Simulation summary

crystal; symmetry; case; functional; electron work function [eV]
Pd5B2; C2/c, no. 15; (311)-oriented surface; DFT-r2SCAN; 4.83
La4B2N5; C2/m, no. 12; (110)-oriented surface; DFT-r2SCAN; 2.07
Sc3Ga2Ge3; Cmcm, no. 63; (010)-oriented surface; DFT-r2SCAN; 4.51
ThPt2Si2; P4/nmm, no. 129; (201)-oriented surface; DFT-r2SCAN; 3.67
Mg2Zr2Ti; I4/mmm, no. 139; (001)-oriented surface; DFT-r2SCAN; 3.59
TiTe4; P4/mcc, no. 124; (111)-oriented surface; DFT-r2SCAN; 4.73
Ba2NbO4; I4/mmm, no. 139; (001)-oriented surface; DFT-r2SCAN; 2.24
Hf3Al2N; P4132, no. 213; (210)-oriented surface; DFT-r2SCAN; 3.71
delta′-LiAl3; Pm-3m; (221) surface; DFT-r2SCAN; 3.99
Gd2Os; P21/m, no. 11; (010)-oriented surface; r²SCAN+rVV10; 3.01
Hf4Re3Al; Pmmm, no. 47; (111)-oriented surface; DFT-r2SCAN; 4.00
Sc5Si4; Cmce, no. 64; (001)-oriented surface; DFT-r2SCAN; 3.05
Fe13Ge2; P-1, no. 2; (012)-oriented surface; DFT-r2SCAN; 4.34
Sc3SbS; C2/c, no. 15; (101)-oriented surface; DFT-r2SCAN; 3.35
NiPtAl2; P4/mmm, no. 123; (111)-oriented surface, non-spin-polarized; DFT-r2SCAN; 4.71
Ti2TcIr; Fm-3m, no. 225; (311)-oriented surface; r²SCAN+rVV10; 3.78